Simulation summary

Task: estimate the PET-MAD corrected by r2SCAN+U, by classical dynamics result for La10Mg5Ga2Ge3O29 [P1, #1] (element: O, temperature: 1200, vacancies: 2).
Answer: log10 of the O tracer diffusion coefficient (or its upper bound) at 1200 K with 2% O vacancies, from MD with a DFT-corrected potential -6.05 cm²/s, log O-ion conductivity (or upper bound) at 1200 K with 2% O vacancies -0.44 log₁₀ of S/cm and activation energy of oxygen self-diffusion with 2% vacancies on the oxygen sublattice from molecular dynamics with a DFT-corrected interatomic potential 0.51 eV

Q: What does DFT (r2SCAN) give for KPtSi [P63/mmc, #194]?
A: The mass density is 5.70 g/cm3, the energy above the convex hull of competing phases is 127 meV/atom, the cohesive energy is 4.20 eV/atom and the N(EF) is 0.48 per eV per atom.

Task: estimate the DFT (r2SCAN) result for RhCu3H [P63mc].
Answer: net magnetization 0.00 Bohr magnetons per atom

Task: estimate the r2SCAN+U result for La7Mo8O24 [P1, #1].
Answer: net magnetization 0.08 Bohr magnetons per atom

Q: What does G0W0@r2SCAN, before the exciton give for MgO?
A: The calculated G0W0 band gap without excitonic effects is 8.11 eV.

Task: estimate the r2SCAN+rVV10 result for the (0 1 0) facet of CdBe4Te5 [Imm2, #44].
Answer: E_surf 0.52 J/m^2

Q: What does r2SCAN+rVV10 give for In7As5Te3 [R3m, #160]?
A: The ΔEf is -0.37 eV/atom.

Q: What does DFT (r2SCAN) give for LiAlSi2As4 [P-42c, #112]?
A: The mass density is 3.74 g/cm3, the energy above the convex hull of competing phases is 30 meV/atom and the cohesive energy is 3.60 eV/atom.

Task: estimate the DFT (PBEsol) result for Sr2MgRuSi2 [P4/nmm].
Answer: shear modulus μ 37 GPa and Young's modulus (Y) 91 GPa

Task: estimate the DFT (r2SCAN) result for Y3Pd2 [R-3, #148].
Answer: ΔEf -0.73 eV/atom

Q: What does DFT (r2SCAN) give for the helium interstitial (He_{i}) in Ca6FeCrN6 [P-6, #174]?
A: The binding energy of an extra helium atom to the host lattice is -0.48 eV, the effective volume of one added helium atom is 2.6 Å^3 and the change in total magnetic moment of the cell on adding one He atom is 0.00 μB.

Task: estimate the DFT (r2SCAN) result for NiIr [I41/amd, #141].
Answer: bulk modulus B0 292 GPa

Q: What does DFT (r2SCAN) give for Hf5Tl2B8 [P-6m2, #187]?
A: The shear modulus μ is 102 GPa and the Young's modulus (Y) is 254 GPa.

Q: What does hybrid DFT (HSE06) give for TlBa2NbO6 [Fm-3m]?
A: The calculated Eg (direct) is 3.97 eV.

Task: estimate the r2SCAN+rVV10 result for the (0 0 1) facet of Ta6RhSe2 [I4/mmm, #139].
Answer: work function φ 3.85 eV

Q: What does DFT (r2SCAN) give for the (11-20) surface of TaW2 [P-3m1]?
A: The E_surf is 3.26 J/m^2.